DFT results

[r²SCAN] CaY2Ag (No. 99): small-sphere absorption in water over the 400–700 nm range = 27 μm²/μm³, small-sphere absorption in water over the 700–1350 nm range = 6.9 μm²/μm³
[r²SCAN] Hf4WIn3 (No. 123): density of states at the Fermi level = 0.72 per eV per atom